Computed values

1. hydroxylated α-cristobalite SiO₂(101) (single silanols, 4.9 OH/nm²), gain peak (mostly the O-H stretch of hydrogen-bonded OH bonded to Si; the lower in wavenumber of 2 such) in the infrared difference spectrum (after less before, reacting groups only, field normal to the surface, 20 cm-1 line width) of the step O-SiMe3* + SiH2(NEt2)2 → O-SiH2(NEt2)* + SiMe3(NEt2) (earlier: SiMe3(NMe2) binds at O-H and loses NMe2 as HNMe2), lateral cell size 1.6 nm²: r2SCAN+rVV10 (remark: such values missed their lab check in r2SCAN+rVV10; the product may have lower forms) harmonic normal-mode frequency 2960 cm^-1